formula & space group & case & functional & remark & result \\
\hline
Ru(CH3COCHCOCH3)3 adsorbed on the (10-11) face of ruthenium & - & acac: acetylacetonate & optB88-vdW//rev-vdW-DF2 & the same calculation in rev-vdW-DF2 missed its lab check on binding energies; close to its periodic image, so may depend on the cell's size & harmonic free energy of adsorption at 10 Pa (200 °C) -3.51 eV; harmonic free energy of adsorption at 10 Pa (300 °C) -3.09 eV; harmonic free energy of adsorption at 10 Pa (400 °C) -2.68 eV \\
perovskite CdTiO3 & - & stress-free, space group Pna21, pseudocubic axes a ≤ b ≤ c & PBEsol on r2SCAN+rVV10 geometries & not checked against measurements & mean Born effective charge of O along a -3.18 e; mean Born effective charge of O along b -3.18 e; mean Born effective charge of O along c -3.08 e \\
amorphous In-Ga-Zn-O (In:Ga:Zn = 2:1:1) & - & Ga atom (bonded to 4 O; 3.68 Å from the defect) at an O vacancy (charge +2; the missing O was bonded to 2 In and 1 Ga; nearest metals In at 2.2 Å, Ga at 2.7 Å, Zn at 2.7 Å, In at 2.7 Å and Zn at 3.0 Å) & DFT-r2SCAN & such values missed their lab check; a learned potential made the glass & quadrupole coupling C_Q of ⁷¹Ga -20.3 MHz; field-gradient asymmetry η 0.41 \\
rutile GeO2 & P42/mnm & N on O's site, charge 0, spin 1/2, about C2v symmetry, nucleus: O with 3 Ge at 1.86 to 1.91 Å, 2.89 Å from the atom with the most spin, mean of 2 alike & r2SCAN on HSE06 geometries & - & quadrupole coupling eQVzz/h of ¹⁷O 7.67 MHz; net spin on the atom (in its Voronoi cell) -0.004 electrons \\